Computed values

With r²SCAN, we obtain for SrHN (Cmcm, No. 63) an electron effective mass of 0.33 m0.
With MS1, we obtain for BeHgZnTe<sub>3</sub> (Imm2, No. 44) an electron effective mass of 0.09 m0.
Calculations on Nb<sub>2</sub>O<sub>5</sub> (C2/m, No. 12) with HLE17 (remark: doubtful: a label or description may not fit the structure that was computed) yield an electron effective mass of 0.84 m0. Experimentally, Nb2O5 (phase not stated) has an electron mass of 3 m_e (density-of-states).
Calculations on ordered Sn<sub>0.25</sub>Ge<sub>0.5</sub>Si<sub>0.25</sub>O<sub>2</sub> (P2/m, No. 10) with r²SCAN yield an electron effective mass of 0.29 m0.